Calculated properties

According to DFT-PBEsol, Re5V3 [No. 123] has a frequency of the lowest Γ-point optical mode (negative values denote imaginary frequencies) of 74.36 cm-1, a phonon-limited basal-plane resistivity at room temperature of 17.36 μΩ·cm, a phonon contribution to the c-axis resistivity at room temperature of 26.32 μΩ·cm, an EPC constant λ of 0.673 and a conduction-electron mean free path at room temperature of 4.444 nm.